DFT results

[r²SCAN+rVV10] PtSSe, two-dimensional (2D) nanosheet, parallel-stacked bilayer, Se on top of S: interlayer binding energy E_b of the two sheets = 0.176 J/m2
[PBE+D3(BJ)] indium monosulfide, two-dimensional (2D) nanosheet, parallel-stacked bilayer, S on top of In: interlayer binding energy E_b of the two sheets = 0.284 J/m2
[PBE+D3(BJ)] MoSeTe, two-dimensional (2D) nanosheet, parallel-stacked bilayer, Se on top of Te: interlayer binding energy E_b of the two sheets = 0.361 J/m2
[PBE+D3(BJ)] Y2Te2Se, two-dimensional (2D) nanosheet, two monolayers stacked with a 180° twist, tellurium above tellurium: interlayer binding energy E_b of the two sheets = 0.257 J/m2
[PBE+D3(BJ)] InGaSeTe, two-dimensional (2D) nanosheet, two stacked monolayers, same orientation, selenium over hollow sites: interlayer binding energy E_b of the two sheets = 0.302 J/m2
[PBE+D3(BJ)] calcium chloride, two-dimensional (2D) nanosheet, two monolayers stacked with a 180° twist, chlorine above chlorine: interlayer binding energy E_b of the two sheets = 0.107 J/m2
[PBE+D3(BJ)] cadmium bromide, two-dimensional (2D) nanosheet, bilayer, 0° twist, Br over deeper-lying Br: interlayer binding energy E_b of the two sheets = 0.195 J/m2
[PET-OMAD-S+D3(BJ) (machine-learned potential)] In2S3, sheet, two layers, parallel, S over a deeper S: interlayer binding energy E_b of the two sheets = 0.526 J/m2
[PBE+D3(BJ)] ZrS2, sheet, two layers, parallel, S over Zr: interlayer binding energy E_b of the two sheets = 0.340 J/m2
[DFT-LDA] BiSbSe2Te, two-dimensional (2D) nanosheet, two monolayers stacked with a 180° twist, selenium above selenium (remark: doubtful: it includes the strain energy of another functional's geometry): interlayer binding energy E_b of the two sheets = 0.112 J/m2
[r2SCAN meta-GGA] indium monotelluride, two-dimensional (2D) nanosheet, bilayer, parallel stacking, Te over Te (remark: doubtful: it includes the strain energy of another functional's geometry): interlayer binding energy E_b of the two sheets = -0.010 J/m2
[PET-OMat-S+D3(BJ) (machine-learned potential)] hafnium diselenide, two-dimensional (2D) nanosheet, bilayer, 0° twist, Se over deeper-lying Se: interlayer binding energy E_b of the two sheets = 0.397 J/m2